DFT results

Calculations on amorphous TiO2-Nb2O5-Bi2O3 (molar ratio 85.1:11.5:3.4) with r2SCAN with HSE06's shift (remark: a learned potential made the glass) yield a calculated Tauc gap of 3.93 eV and a refractive index at 633 nm of 2.358.
With r²SCAN, we obtain for amorphous Ti55Hf45 oxide (remark: a learned potential made the glass) a static dielectric constant of 25.1.
Calculations on amorphous La2O3-Bi2O3-HfO2-PbO (molar ratio 39.7:19:33.3:7.9) with r2SCAN with HSE06's shift (remark: a learned potential made the glass) yield a calculated Tauc gap of 3.54 eV and a refractive index at 633 nm of 2.187.
Calculations on amorphous Hf0.9Lu0.1O1.02N0.62 with r2SCAN+rVV10 (remark: a learned potential made the glass) yield a density of 9.938 g/cm³, a Young's modulus of 159 GPa, a mean coordination of the cations of 5.99, a mean bond length of 2.144 Å and a formation energy of -2.95 eV/atom.
With r²SCAN, we obtain for amorphous Se48Sb35Te12As5 (remark: a learned potential made the glass) a static dielectric constant of 36.8.
Calculations on amorphous Zr34B25Cu22Hf19 with r²SCAN (remark: a learned potential made the glass) yield a density of 8.419 g/cm³, a mean coordination of 11.5, a mean bond length of 2.814 Å and a formation energy of -0.197 eV/atom.
Calculations on amorphous Si63Zr23Al14 oxynitride with 57% N with r²SCAN (remark: a learned potential made the glass) yield a static dielectric constant of 11.6.
With r²SCAN, we obtain for amorphous SiO2-Al2O3-B2O3-CaO (molar ratio 59:10.2:10.2:20.5) (remark: a learned potential made the glass) a static dielectric constant of 6.52.
With r2SCAN+rVV10, we obtain for amorphous B2O3-ZnO-SiO2-P2O5 (molar ratio 25:38.5:33.3:3.2) (remark: a learned potential made the glass) a density of 2.978 g/cm³, a Young's modulus of 61.2 GPa, a mean coordination of the cations of 3.74, a mean bond length of 1.666 Å and a formation energy of -2.42 eV/atom.
With a learned potential, we obtain for amorphous Al56Si44 oxide a density of 2.541 g/cm³, a number density of 75.70 atoms/nm³ and a mean coordination of the cations of 4.183.
Calculations on amorphous ZnO-Ga2O3-SnO2-SiO2 (molar ratio 50.9:15.6:23.1:10.4) with r2SCAN with HSE06's shift (remark: a learned potential made the glass) yield a refractive index at 633 nm of 1.946.
With r2SCAN+rVV10, we obtain for amorphous SiO2-K2O-B2O3-Na2O (molar ratio 70.1:19.5:5.2:5.2) (remark: a learned potential made the glass) a mean bond length of 2.183 Å and a formation energy of -2.74 eV/atom.